First-principles data

[r²SCAN] boron nitride in F-43m, vacancy–hydrogen defect pair (V_B–H_i), charge -2: QTAIM charge of a single N atom 1.4 Å away from the defect centre = -2.05 e, N Bader charge (mean of 3 atoms, 1.8 Å from defect centre) = -2.20 e, B Bader charge (mean of 3 atoms, 2.3 Å from defect centre) = 2.20 e, B Bader charge (mean of 5 atoms, 2.5 Å from defect centre) = 2.20 e, B Bader charge (mean of 3 atoms, 2.7 Å from defect centre) = 2.20 e